First-principles data

With DFT (r2SCAN), we obtain for a (3-2-12) slab of La5Th3Ge6 (lanthanum thorium germanide) (R3) a surface energy σ of 1.1 J m-2.
Calculations on the Nb-Os-Ir-Zn compound NbOsIrZn (F-43m) with DFT (r2SCAN) yield a shear elastic modulus of 120 GPa and an elastic modulus of 312 GPa.
With DFT (r2SCAN), we obtain for Ba2ZnTeO6 (Fm-3m) a r2SCAN electronic dielectric constant of 4.28.
Calculations on O48SeSn15Zn16 (R3) with r²SCANh yield a magnetic moment of 0.0 μ_B/atom.